Calculated properties

Task: estimate the r²SCAN+rVV10 result for P63/mmc Ti2AlC(0001) on Fd-3m ZnGa2O4(111).
Answer: shortest distance across 2.06 Å and interface dipole 2.84 eV

Q: What does r²SCAN+rVV10 give for cubic LuS(100) on a tetragonal Ga2AsP(001) [zincblende (100)] substrate, lattice match 2?
A: The shortest distance across is 2.81 Å and the interface dipole is -1.85 eV.

Q: What does r²SCAN+rVV10 give for P63/mmc Ti(10-10) on I4/mmm Mn2Au(110)?
A: The shortest distance across is 2.70 Å.

Task: estimate the r²SCAN+rVV10 result for C49 ZrSi2(001) on a rhombohedral ZnPtF6(01-12) substrate.
Answer: shortest distance across 1.60 Å and interface dipole -3.27 eV